* trigonal B4 Mg5 [P-3m1]: DFT (r2SCAN) crystal density 2.23 g/cm³, formation energy with respect to competing phases 10 meV atom⁻¹, cohesion energy 3.81 eV atom⁻¹, density of states at the Fermi level 0.23 per eV per atom